SevenNet-0 (machine-learned potential) predicts that Ag$_{2}$BiSb (space group P$\bar{6}$m2, no. 187) (remark: without LO-TO splitting) has a highest Γ-point phonon frequency of 171 cm-1. PET-OMat-S (machine-learned potential) gives IrPtCu$_{6}$ (space group P$\bar{6}$m2, no. 187) (remark: without LO-TO splitting) a highest Γ-point phonon frequency of 236 cm-1.